Relaxed structures from a DFT study of these cases:
- the reaction In* + en(g) → In(en)* (en = ethylenediamine) at a top In atom (originally bonded to 6 F) on InF3(01-12)
- the reaction In(en)* + 3 F* → In vacancy + InF3(en)(g) (en = ethylenediamine) at a top In atom (originally bonded to 6 F) on InF3(01-12)
- the reaction In* + 3 F* → In vacancy + InF3(g) at a top In atom (originally bonded to 6 F) on InF3(01-12)
- the reaction In* + 3 F* + en(g) → In vacancy + InF3(en)(g) (en = ethylenediamine) at a top In atom (originally bonded to 6 F) on InF3(01-12)
- the vacancy left by removing a top In atom (originally bonded to 6 F) and 3 F on InF3(01-12)
- the etch reaction InF3(s) + en(g) → InF3(en)(g) (en = ethylenediamine) of bulk InF3 (R-3c)
- a top In atom (originally bonded to 6 F) carrying 1 en (en = ethylenediamine) on InF3(01-12)

They can include metastable forms and reference structures, such as a clean host or a free molecule. Learned potentials proposed many of the starting structures, and made any amorphous part.

A slab (C2F72H8In24N2), relaxed in r2SCAN+rVV10 with the first 24 atoms held:
108
Lattice="11.4597 0 0 5.7299 10.2496 0 0 0 30" pbc="T T F"
F 4.925 1.24 6.003
F 10.655 1.24 6.003
F 7.801 6.435 6
F 13.531 6.436 6
F 10.554 8.828 6.565
F 16.284 8.828 6.565
F 7.689 9.105 6.56
F 13.419 9.105 6.56
F 5.389 3.709 6.727
F 11.118 3.709 6.727
F 2.524 3.971 6.723
F 8.254 3.971 6.723
In 0.406 0.037 7.272
In 6.136 0.037 7.272
F 1.966 1.437 7.312
F 7.696 1.437 7.312
In 3.796 2.465 7.317
In 9.526 2.465 7.317
In 6.662 5.218 7.319
In 12.392 5.218 7.319
F 4.825 6.239 7.313
F 10.555 6.239 7.314
In 9 7.645 7.278
In 14.73 7.645 7.277
F 4.737 1.007 8.486
F 10.463 1.002 8.485
F 7.548 6.726 8.458
F 13.273 6.735 8.455
F 9.62 8.363 9.136
F 15.352 8.372 9.131
F 6.752 9.569 9.132
F 12.486 9.593 9.145
F 3.718 3.363 9.182
F 9.451 3.369 9.18
F 6.625 4.3 9.182
F 12.348 4.322 9.193
F 5.87 6.798 10.539
F 2.986 0.89 10.556
F 8.718 0.895 10.569
F 8.778 5.945 10.612
F 14.508 5.944 10.605
F 11.608 6.804 10.564
F 5.97 1.772 10.715
F 11.7 1.77 10.685
In 4.095 2.561 11.072
In 9.829 2.568 11.067
In 6.942 5.105 11.084
In 12.677 5.111 11.108
In 9.808 7.661 11.108
In 15.538 7.658 11.096
In 6.939 10.242 11.105
In 12.675 10.244 11.136
F 5.081 4.317 11.535
F 10.821 4.314 11.559
F 8 8.54 11.603
F 13.737 8.534 11.605
F 10.856 9.381 11.599
F 16.595 9.368 11.606
F 2.332 3.462 11.667
F 8.071 3.473 11.679
F 4.23 1.8 13.014
F 10.018 1.798 12.994
F 7.217 5.885 12.997
F 13.022 5.871 13.024
F 4.388 6.855 13.005
F 10.116 6.851 13.004
F 1.439 0.696 13.066
F 7.177 0.685 13.095
F 6.298 3.451 13.674
F 12.075 3.462 13.697
F 9.24 9.214 14.128
F 14.959 9.236 14.155
F 6.362 8.547 14.406
F 12.068 8.549 14.377
In 10.579 2.55 14.838
F 3.469 4.053 14.835
F 9.171 4.055 14.765
In 7.284 4.902 14.819
In 4.849 2.511 14.858
In 13.046 4.913 14.867
In 4.525 7.607 14.92
In 10.294 7.598 14.935
In 7.604 10.15 14.921
In 13.284 10.146 14.99
F 8.492 6.504 15.422
F 8.915 1.472 15.532
F 11.424 5.985 15.513
F 14.266 6.507 15.513
F 5.835 0.891 15.59
F 11.597 0.907 15.574
F 3.13 1.485 15.564
F 5.715 6.046 15.564
F 6.219 3.582 16.134
F 11.955 3.551 16.153
H 16.409 9.727 16.397
F 10.143 8.432 16.748
H 7.116 7.485 16.795
N 16.151 8.811 16.77
F 13.581 9.337 16.794
N 7.74 9.46 17.03
H 15.163 8.932 17.066
H 8.753 9.22 17.069
C 7.021 8.264 17.546
H 1.86 0.015 17.634
C 5.568 8.484 17.909
H 5.202 7.561 18.362
H 7.538 7.914 18.445
H 5.48 9.273 18.665

A slab (C2F72H8In24N2), relaxed in r2SCAN+rVV10 with the first 24 atoms held:
108
Lattice="11.4597 0 0 5.7299 10.2496 0 0 0 30" pbc="T T F"
F 4.925 1.24 6.003
F 10.655 1.24 6.003
F 7.801 6.435 6
F 13.531 6.436 6
F 10.554 8.828 6.565
F 16.284 8.828 6.565
F 7.689 9.105 6.56
F 13.419 9.105 6.56
F 5.389 3.709 6.727
F 11.118 3.709 6.727
F 2.524 3.971 6.723
F 8.254 3.971 6.723
In 0.406 0.037 7.272
In 6.136 0.037 7.272
F 1.966 1.437 7.312
F 7.696 1.437 7.312
In 3.796 2.465 7.317
In 9.526 2.465 7.317
In 6.662 5.218 7.319
In 12.392 5.218 7.319
F 4.825 6.239 7.313
F 10.555 6.239 7.314
In 9 7.645 7.278
In 14.73 7.645 7.277
F 4.745 1.013 8.484
F 10.432 0.967 8.469
F 7.567 6.707 8.466
F 13.284 6.71 8.467
F 9.61 8.36 9.14
F 15.352 8.377 9.125
F 6.752 9.558 9.128
F 12.506 9.604 9.14
F 9.507 3.348 9.206
F 3.685 3.359 9.192
F 6.623 4.301 9.181
F 12.345 4.259 9.158
F 2.984 0.917 10.523
F 5.879 6.809 10.534
F 11.563 6.765 10.487
F 11.706 1.768 10.642
F 8.802 5.916 10.642
F 14.559 5.944 10.565
F 8.751 0.906 10.651
F 5.95 1.779 10.72
In 12.712 5.127 10.997
In 1.22 0.002 11.093
In 6.948 0.011 11.128
In 4.077 2.574 11.092
In 9.865 2.592 11.131
In 6.94 5.106 11.085
In 9.804 7.655 11.117
In 15.553 7.677 11.093
F 5.066 4.334 11.518
F 8.067 3.463 11.644
F 13.732 8.527 11.564
F 8.008 8.55 11.603
F 10.866 9.367 11.578
F 16.616 9.374 11.627
F 2.334 3.522 11.749
F 10.96 4.267 11.693
F 13.013 6.009 12.87
F 1.559 0.756 13.005
F 4.216 1.802 13.022
F 10.203 1.864 13.049
F 7.158 5.936 12.979
F 4.366 6.906 13.023
F 10.115 6.867 13.022
F 7.105 0.631 13.101
F 6.286 3.467 13.629
F 14.972 9.299 14.142
F 9.295 9.222 14.243
F 9.1 4.094 14.305
F 6.496 8.621 14.325
F 12.279 3.453 14.361
F 12.101 8.423 14.397
In 13.277 5.191 14.7
In 4.883 2.531 14.847
F 3.613 4.198 14.765
In 7.286 4.909 14.785
In 1.926 0.032 14.898
In 4.679 7.763 14.89
In 10.395 2.603 14.985
In 10.303 7.526 14.987
In 13.224 10.081 15
F 8.645 1.528 15.43
F 11.577 0.922 15.472
F 11.545 5.905 15.498
F 5.775 6.13 15.538
F 8.55 6.421 15.477
F 14.393 6.699 15.513
F 5.752 0.833 15.564
F 3.124 1.638 15.582
F 6.225 3.609 16.108
H 16.484 9.852 16.431
F 10.675 3.362 16.771
H 7.213 7.584 16.755
F 10.194 8.354 16.797
N 16.248 8.915 16.767
F 13.63 9.289 16.787
H 8.837 9.32 17.037
N 7.827 9.564 17.003
H 15.254 8.986 17.057
C 7.121 8.356 17.515
H 1.953 0.108 17.623
C 5.672 8.565 17.896
H 5.311 7.632 18.331
H 7.653 7.997 18.4
H 5.584 9.339 18.667

A slab (C2F72H8In24N2), relaxed in r2SCAN+rVV10 with the first 24 atoms held:
108
Lattice="11.4597 0 0 5.7299 10.2496 0 0 0 30" pbc="T T F"
F 4.925 1.24 6.003
F 10.655 1.24 6.003
F 7.801 6.435 6
F 13.531 6.436 6
F 10.554 8.828 6.565
F 16.284 8.828 6.565
F 7.689 9.105 6.56
F 13.419 9.105 6.56
F 5.389 3.709 6.727
F 11.118 3.709 6.727
F 2.524 3.971 6.723
F 8.254 3.971 6.723
In 0.406 0.037 7.272
In 6.136 0.037 7.272
F 1.966 1.437 7.312
F 7.696 1.437 7.312
In 3.796 2.465 7.317
In 9.526 2.465 7.317
In 6.662 5.218 7.319
In 12.392 5.218 7.319
F 4.825 6.239 7.313
F 10.555 6.239 7.314
In 9 7.645 7.278
In 14.73 7.645 7.277
F 4.735 1.006 8.485
F 10.465 1.003 8.485
F 7.547 6.726 8.457
F 13.27 6.738 8.455
F 9.62 8.354 9.141
F 15.354 8.383 9.123
F 6.753 9.568 9.133
F 12.485 9.598 9.149
F 3.722 3.366 9.18
F 9.453 3.367 9.18
F 6.623 4.302 9.182
F 12.352 4.317 9.19
F 5.872 6.796 10.534
F 2.989 0.89 10.555
F 8.722 0.887 10.58
F 8.781 5.944 10.611
F 14.513 5.94 10.593
F 11.61 6.801 10.575
F 5.978 1.769 10.71
F 11.704 1.767 10.69
In 4.103 2.559 11.066
In 9.833 2.565 11.066
In 6.945 5.105 11.087
In 12.683 5.106 11.104
In 9.81 7.656 11.119
In 15.538 7.66 11.079
In 6.944 10.239 11.107
In 12.675 10.241 11.145
F 5.087 4.313 11.544
F 10.825 4.312 11.555
F 8.007 8.544 11.619
F 13.735 8.525 11.599
F 10.857 9.376 11.608
F 16.602 9.361 11.608
F 2.34 3.457 11.667
F 8.074 3.47 11.668
F 4.258 1.788 12.999
F 10.007 1.795 12.994
F 7.237 5.887 12.995
F 13.018 5.861 13.019
F 4.382 6.852 12.981
F 10.092 6.866 13.029
F 1.44 0.688 13.072
F 7.158 0.651 13.117
F 6.34 3.441 13.667
F 12.064 3.438 13.69
F 14.955 9.239 14.145
F 9.238 9.216 14.208
F 6.363 8.546 14.464
F 12.044 8.536 14.471
In 4.875 2.519 14.836
In 10.563 2.546 14.841
F 3.487 4.063 14.776
F 9.193 4.091 14.767
In 7.289 4.909 14.824
In 13.047 4.885 14.854
In 4.489 7.592 14.897
In 7.586 10.171 14.94
In 10.262 7.564 14.981
In 13.287 10.136 15.024
F 3.129 1.539 15.523
F 8.87 1.516 15.52
F 11.4 5.931 15.49
F 5.654 5.998 15.488
F 8.429 6.525 15.487
F 14.235 6.493 15.506
F 5.831 0.891 15.612
F 11.541 0.872 15.575
F 11.977 3.512 16.148
F 6.226 3.579 16.132
H 16.447 9.608 16.447
F 10.091 8.305 16.833
N 16.278 8.661 16.792
F 13.721 9.328 16.793
H 6.548 7.483 17.124
H 8.658 9.032 17.116
N 7.876 9.722 17.104
H 15.374 8.73 17.27
H 2.587 0.345 17.387
C 5.945 8.222 17.656
C 6.837 9.368 18.103
H 0.506 0.007 18.307
H 5.523 7.728 18.53
H 7.338 9.085 19.032

A slab (C2F72H8In24N2), relaxed in r2SCAN+rVV10 with the first 24 atoms held:
108
Lattice="11.4597 0 0 5.7299 10.2496 0 0 0 30" pbc="T T F"
F 4.925 1.24 6.003
F 10.655 1.24 6.003
F 7.801 6.435 6
F 13.531 6.436 6
F 10.554 8.828 6.565
F 16.284 8.828 6.565
F 7.689 9.105 6.56
F 13.419 9.105 6.56
F 5.389 3.709 6.727
F 11.118 3.709 6.727
F 2.524 3.971 6.723
F 8.254 3.971 6.723
In 0.406 0.037 7.272
In 6.136 0.037 7.272
F 1.966 1.437 7.312
F 7.696 1.437 7.312
In 3.796 2.465 7.317
In 9.526 2.465 7.317
In 6.662 5.218 7.319
In 12.392 5.218 7.319
F 4.825 6.239 7.313
F 10.555 6.239 7.314
In 9 7.645 7.278
In 14.73 7.645 7.277
F 4.699 0.974 8.474
F 10.484 1.012 8.487
F 7.56 6.727 8.461
F 13.288 6.714 8.464
F 9.626 8.371 9.133
F 15.359 8.354 9.127
F 6.786 9.567 9.115
F 12.489 9.554 9.109
F 9.435 3.349 9.196
F 3.753 3.387 9.176
F 12.368 4.286 9.177
F 6.597 4.384 9.238
F 8.744 0.892 10.54
F 11.586 6.768 10.527
F 2.978 0.92 10.588
F 5.989 1.785 10.584
F 14.545 5.894 10.604
F 5.863 6.795 10.616
F 11.681 1.781 10.735
F 8.774 5.96 10.682
In 6.949 0.013 11.063
In 4.133 2.578 11.05
In 9.804 2.576 11.108
In 12.686 5.092 11.077
In 9.826 7.683 11.102
In 15.502 7.653 11.105
In 6.932 10.241 11.082
In 6.949 5.133 11.188
F 10.817 4.326 11.538
F 13.656 8.49 11.498
F 16.577 9.366 11.504
F 8.017 8.557 11.611
F 10.869 9.412 11.579
F 2.364 3.458 11.677
F 8.028 3.453 11.718
F 5.158 4.245 11.721
F 4.442 1.74 12.933
F 7.232 0.759 12.975
F 13.004 5.92 12.966
F 4.365 6.862 13.015
F 10.16 7.033 13.048
F 1.243 0.505 13.096
F 9.944 1.865 13.068
F 7.251 5.88 13.129
F 12.03 3.47 13.671
F 15.03 9.272 13.715
F 6.355 3.554 14.237
F 9.206 9.365 14.289
F 12.254 8.623 14.477
F 3.494 4.177 14.568
In 4.724 2.471 14.827
F 9.257 4.276 14.781
In 13.033 4.918 14.784
In 13.532 10.234 14.812
In 10.536 2.676 14.896
In 15.724 7.686 14.912
In 10.386 7.773 14.975
In 7.469 10.22 15.023
F 2.775 1.761 15.101
In 7.363 5.198 15.102
F 6.122 8.646 15.058
F 11.423 6.057 15.423
F 6.048 0.923 15.454
F 8.522 6.884 15.529
F 8.843 1.615 15.568
F 5.511 6.164 15.561
F 14.173 6.462 15.596
F 11.503 1.028 15.666
F 12.015 3.643 16.164
F 14.654 9.032 16.173
F 7.05 4.239 16.834
F 10.431 8.648 16.789
N 4.62 2.72 17.031
H 9.032 9.482 17.123
N 8.193 10.096 17.137
H 5.563 3.068 17.259
H 3.988 3.482 17.262
H 4.867 0.672 17.422
H 2.178 1.932 17.4
H 7.481 9.602 17.666
C 2.781 1.136 17.838
C 4.279 1.498 17.822
H 2.47 1.027 18.878
H 4.608 1.663 18.85
